## amorphous Al2O3 with 7.2 OH groups/nm², C atom (bonded to 2 F, and to O and Al of the surface) of intact adsorbed CF2, adsorbate coverage of 0.90 per nm²
r2SCAN+rVV10 results
remark: one small patch, and a learned potential made the glass; the surface is metastable, as it has a lower form; at best metastable, as a reacted form is lower; a bond of the surface opens
minimum C–F bond length: 1.39 Å
C-F bond length (max): 1.40 Å
C–O bond length to the surface: 1.37 Å
C–Al bond length to the surface: 2.00 Å
vertical distance above the highest heavy atom of the adsorbate-free surface: -0.7 Å

## hydroxylated (-111) face of monoclinic-phase HfO2 bearing 2.3 terminal and 2.3 bridging OH groups per square nanometer, C atom (in C2F3O2; bonded to 3 F and C) of reacted CF3COOH (split into C2F3O2 (on Hf) and H (on O)), adsorbate coverage of 0.76 per nm²
r2SCAN+rVV10 results
remark: other products may be lower
minimum C–F bond length: 1.33 Å
C-F bond length (max): 1.35 Å
r(C-C): 1.55 Å
vertical distance above the highest heavy atom of the adsorbate-free surface: 2.3 Å

## hydrogen-passivated Si0.5Ge0.5(100)-2×1 surface (one H on each dimer atom), C atom (in C5H3F6O2; bonded to 3 F and C; one of 2 alike) of reacted hexafluoroacetylacetone (enol) (turned into C5H3F6O2 (with H from the slab, on Si)), adsorbate coverage of 0.82 per nm²
r2SCAN+rVV10 results
remark: one random arrangement of the alloy; other products may be lower
minimum C–F bond length: 1.34 Å
C-F bond length (max): 1.35 Å
r(C-C): 1.51 Å
vertical distance above the highest heavy atom of the adsorbate-free surface: 4.4 Å

## adsorbate-free Cu (111) facet, C atom (bonded to 2 F and C, and to Cu of the surface; one of 2 alike) of intact adsorbed C2F4, adsorbate coverage of 1.14 per nm²
r2SCAN+rVV10 results
minimum C–F bond length: 1.35 Å
C-F bond length (max): 1.42 Å
r(C-C): 1.53 Å
C–Cu bond length to the surface: 1.98 Å
vertical distance above the highest heavy atom of the adsorbate-free surface: 1.9 Å

## bare CoSi2(111) slab whose topmost trilayer is Si–Co–Si, C atom (bonded to 3 F and C; 2.7 Å above the adsorbate-free surface's top heavy atom) of intact adsorbed hexafluoroacetylacetone (enol), adsorbate coverage of 0.91 per nm²
r2SCAN+rVV10 results
minimum C–F bond length: 1.34 Å
C-F bond length (max): 1.35 Å
r(C-C): 1.52 Å

## bare NiAl(110), C atom (bonded to 3 F and C; one of 2 alike) of intact adsorbed hexafluoroacetylacetone (enol), coverage 1.08 per nm²
r2SCAN+rVV10 results
minimum C–F bond length: 1.34 Å
C-F bond length (max): 1.35 Å
r(C-C): 1.52 Å
vertical distance above the highest heavy atom of the adsorbate-free surface: 3.0 Å

## amorphous Si3N4 bearing 4.3 NH2 groups and 4.3 NH groups per square nanometer, C atom (in C4F5; bonded to 2 F and C) of reacted hexafluorobutadiene (split into C4F5 (on N) and F (on Si)), adsorbate coverage of 0.86 per nm²
r2SCAN+rVV10 results
remark: one small patch, and a learned potential made the glass; the surface is metastable, as it has a lower form; other products may be lower
minimum C–F bond length: 1.31 Å
C-F bond length (max): 1.32 Å
r(C-C): 1.33 Å
vertical distance above the highest heavy atom of the adsorbate-free surface: 1.9 Å